[r²SCAN] ReSc3O [Pm-3m, #221]: density = 6.97 g/cm³, energy above competing phases = 121 meV/atom, cohesive energy = 5.77 eV/atom, states at Fermi level = 0.69 per eV per atom
[r²SCAN] Ga2Zn2O5 [R3m, #160]: density = 5.91 g/cm³, energy above competing phases = 89 meV/atom, cohesive energy = 4.34 eV/atom